Calculated properties

| crystal | symmetry | system | theory | remark | result | experiment |
|---|---|---|---|---|---|---|
| orthorhombic ordered Sn0.1Ge0.1Si0.8 | Imm2 | +1% [001] uniaxial strain | r²SCAN | - | average volume per atom 21.7 Å³ per atom | - |
| Sn3CGe2 | P-4m2 | -0.75% uniaxial strain along [001] | PET-OMAD-S (machine-learned potential) | - | strain energy per atom 0.304 meV/atom; uniaxial stress (+ tensile, − compressive) -0.515 GPa | - |
| triclinic C14H14Cl2HgN2O | P-1 | P = 3 GPa | r²SCAN | - | electron effective mass 2.31 m₀ | - |
| trigonal ordered Si0.5Sn0.5 | P3m1 | biaxially strained by -2.25% in the (0001) plane, cell otherwise fixed | B1WC | - | computed minimum direct energy gap 1.502 eV | - |
| cubic ScHfIrCo | F-43m | (110) plane strained biaxially by +2% | GGA-PBEsol | - | net spin moment 0.21 Bohr magnetons per atom | - |
| B20 CoSi | P213 | - | HSE | - | average volume per atom 10.4 Å³ per atom | - |
| trigonal Cd5PbS3Se3 | P3m1 | - | r²SCAN | - | electron effective mass 0.25 m₀ | - |
| monoclinic C2H6Zn | P2_1/c | P = 2 GPa | DFT-LDA | - | computed band gap Eg 4.29 eV | - |
| rhombohedral Sr3Sb2O8 | R-3m | (0001) plane strained biaxially by +2% | r²SCAN | - | average volume per atom 16.3 Å³ per atom | - |
| Ru3CoCu6Al2 | Cm | +4.5% uniaxial strain along [010], other dimensions held | GGA-PBEsol | - | mean nearest-neighbour distance 2.471 angstrom; shortest Cu–X distance (X in the first shell) 2.424 angstrom; distance from Cu to its farthest first-shell neighbor 3.137 angstrom | - |
| rhombohedral LiLa2NbO6 | R3 | - | BEEF-vdW | - | harmonic average of the effective mass of holes over crystal directions 1.548 m₀ | - |
| orthorhombic Hf6Co4Cu5Au | Amm2 | P = 16 GPa | r²SCAN+SOC | - | computed band gap Eg 0.00 eV | - |
| orthorhombic NiGaSe2 | Amm2 | - | r²SCAN | - | ρ 5.704 g/cm^3; mean nearest-neighbour distance 2.353 angstrom; lattice parameter a 7.780 angstrom; b-axis lattice constant 7.806 angstrom; length of lattice vector c 10.98 angstrom | - |
| hexagonal CeNiSi | P6_3/mmc | - | r²SCAN+rVV10 | - | computed band gap Eg 0.00 eV | - |
| K2SCl4Br2 | I4/mmm | - | r²SCAN | - | computed band gap Eg 1.78 eV | - |
| monoclinic La2Mo2C3 | C2/m | - | r²SCAN | - | average nearest-neighbor distance at the 5-coordinate La site 2.711 angstrom | - |
| orthorhombic ordered AgTe0.5S0.5 | Cmc2_1 | - | HSE | - | density of states N(E) averaged over approximately EF ± 0.2 eV 0.055 states/eV per atom | - |
| K3Ag2AuAs2 | P21/m | - | HSE | - | relative energy vs. C2/m ordering 4.172 meV/atom | - |
| monoclinic MnFe5CoGe | Cm | - | HSE | doubtful: it includes the strain energy of another functional's geometry | relative energy vs. Pm ordering 46.60 meV/atom | - |
| triclinic C10H11NTe | P-1 | P = 2 GPa | DFT-LDA | - | harmonic average of the effective mass of holes over crystal directions 2.141 m₀ | - |
| Hf3ZrS8 | R-3m | - | rev-vdW-DF2 | - | average volume per atom 22.9 Å³ per atom | - |
| HfO2 | Pbcn | +1.5% uniaxial strain along [001] | HSE | - | lattice parameter a 4.833 angstrom; b-axis lattice constant 5.716 angstrom; length of lattice vector c 5.284 angstrom; ρ 9.577 g/cm^3; mean nearest-neighbour distance 2.037 angstrom; shortest Hf–X distance (X in the first shell) 2.037 angstrom | unstrained HfO2 (phase not stated): density 10 g/cm³ |
| Pd2AuAgSn4 | P-3m1 | +1% uniaxial strain along [0001] | r²SCAN | - | average volume per atom 21.5 Å³ per atom | - |
| GaB3N2P2 | - | atomically thin sheet, in-plane uniaxial ε = -1%, ⊥ shortest lattice translation | r²SCAN | - | electron affinity 3.44 eV | - |